DFT results

When P on S's site in 15R-ZnS (space group R3m) (site 3a at 0 0 0.32, in the growth that favours it most) is calculated with r2SCAN with HSE06 band edges (remark: further charges may be stable), the ΔH_f (E_F = E_VBM + E_g/2) is 0.59 eV.
We ran r2SCAN with HSE06 band edges on C incorporated on the O sublattice in H2 O3 P1 Rb1 (space group P2_1/c, monoclinic) (Wyckoff position 4e at (0.33, 0.13, 0.76), chemical potentials fixed by the host's decomposition products) and found that its ΔH_f (E_F = E_VBM + E_g/2) is 5.02 eV.
We ran r2SCAN+rVV10 with HSE06 band edges on a Se antisite on the Ge site in Ge4 S1 Se3 (space group P-1, triclinic) (2i site at (0.24, 0.62, 0.62), under the growth conditions most favorable for the defect) (remark: further charges may be stable) and found that its ΔH_f (E_F = E_VBM + E_g/2) is 1.91 eV.
We ran r2SCAN with HSE06 band edges on Cr incorporated on the Ga sublattice in chalcopyrite Ga2AsP (optimal growth conditions for forming the defect) and found that its ΔH_f (E_F = E_VBM + E_g/2) is 1.43 eV.
When F on O's site in orthorhombic-I ZrO2 (space group Pbca) (site 8c at 0.13 0.71 0.37, in the growth that favours it most) is calculated with r2SCAN with HSE06 band edges (remark: further charges may be stable), the ΔH_f (E_F = E_VBM + E_g/2) is -1.72 eV.
We ran r2SCAN with HSE06 band edges on V on C's site in 4H-SiC (space group P63mc) (site 2a at 0 0 0.19, in the growth that favours it most) and found that its ΔH_f (E_F = E_VBM + E_g/2) is 7.46 eV.
We ran r2SCAN with HSE06 band edges on interstitial Al in tetragonal Al2S3 (optimal growth conditions for forming the defect) (remark: further charges may be stable) and found that its ΔH_f (E_F = E_VBM + E_g/2) is -1.07 eV.
We ran r2SCAN with HSE06 band edges on Ca vacancy in SrCa3Ge2 (space group Pmc21) (site 2b at 0.5 0.18 0.67, in the growth that favours it most) (remark: further charges may be stable) and found that its ΔH_f (E_F = E_VBM + E_g/2) is 1.29 eV.